Calculated properties

We ran r2SCAN molecular dynamics on the recoil ejection of AlCl from the surface of initially bare Al(100), then modified (added Cl: 6.3 per nm²) (kick along the outward normal to the group fragment of 1 Al and 1 Cl as a whole with ligands that it shared with its neighbours, which has 7 Al-Al and 1 Cl-Al bonds to the surface and whose Al lies 5.03 Å below the highest atom, 1.27 nm² cell at 0 K, one trajectory after a recoil of 4.885 eV) and found that its kinetic energy of the fragment of 1 Al and 1 Cl along the normal (at 141.13 fs) is 0.73 eV, its kinetic energy of the fragment of 1 Al and 1 Cl along the normal (at 176.19 fs) is 0.60 eV, its kinetic energy of the fragment of 1 Al and 1 Cl along the normal (at 213.66 fs) is 0.49 eV, its kinetic energy of the fragment of 1 Al and 1 Cl along the normal (at 261.85 fs) is 0.31 eV and its kinetic energy of the fragment of 1 Al and 1 Cl along the normal (at 312.49 fs) is 0.30 eV.